Computed values

gaseous Sb(NMe2), name: (dimethylamido)antimony
functional: ωB97X-D3(BJ)
remark: a ground state's spin is unsure
distance between Sb and N: 2.004 Å

bare amorphous HfO2, etch step F2(g) → 2 F (together on 1 Hf) (F2 breaking its F-F bond), 1.19 nm² cell
functional: RPBE//r2SCAN+rVV10
remark: not checked against measurements; one patch of a glass that a learned potential made
energy of the product relative to the separated reactants: -3.01 eV

AlH(CH3)2Cl(a) + Cu(a) → AlH(CH3)Cl(a) + Cu(CH3)(a) on θ-CuAl2(001) (Al-terminated)
functional: harmonic transition-state theory on r2SCAN+rVV10//rev-vdW-DF2
remark: the same calculation in rev-vdW-DF2 missed its lab check on barriers; an adsorbate has partly split; the surface itself rearranges; further bonds break past the saddle
log10 of the forward rate coefficient in s⁻¹ per surface site at 200 °C, for unit coverages of the reactants: 2.6
log10 of the forward rate coefficient in s⁻¹ per surface site at 300 °C, for unit coverages of the reactants: 4.2
log10 of the forward rate coefficient in s⁻¹ per surface site at 400 °C, for unit coverages of the reactants: 5.3

two-atom system of uncharged Br and I in free space, lowest-energy spin-unrestricted solution found
functional: scalar-relativistic MP2
remark: unlike r2SCAN's
net number of unpaired electrons at 0.35 Å: 0.00

SiO2(101) surface in the α-cristobalite phase with a silanol number of 4.9 OH/nm² (single silanols), etch step (*O)3Si(SH) + H2O(g) → (*O)3Si(OH) + H2S(g) (H2O replacing SH), 1.63 nm² supercell
functional: r2SCAN+rVV10
barrier ZPE correction (referenced to the adsorbed initial state): -0.07 eV
zero-point energy correction to the TS energy with respect to the isolated reactants: 0.03 eV
ΔE_ZPE of adsorption into the pre-reaction state: 0.1 eV
zero-point correction ΔE_ZPE to the energy of reaction from isolated reactants to isolated products: -0.04 eV

gaseous IrOCl4⁺, singlet, rearranged, cation of: tetrachlorooxoiridium
functional: ωB97M-V//ωB97X-D3(BJ)
relative electronic energy of the triplet (singlet = 0): 0.65 eV

gaseous TiCpH, name: (cyclopentadienyl)hydridotitanium
functional: CCSD(T)//ωB97X-D3(BJ)
remark: not checked against measurements; a ground state's spin is unsure; more diffuse functions might bind the anion more
electron affinity E(optimized neutral) − E(optimized anion): 0.24 eV
VDE (anion): 0.24 eV

low-density a-InGaZnO4 model with ρ = 4.75 g·cm⁻³, Ga atom (bonded to 4 O; 3.47 Å from the defect) at an O vacancy (charge 0; the missing O was bonded to 1 In, 1 Ga and 1 Zn; nearest metals Ga at 1.5 Å, In at 1.9 Å, Zn at 2.2 Å, Ga at 3.3 Å and Ga at 3.4 Å)
functional: HSE06 on r2SCAN geometries
remark: such values missed their lab check; a learned potential made the glass; the sign means little, as η is near 1
NQCC C_Q for Ga-71: 17.8 MHz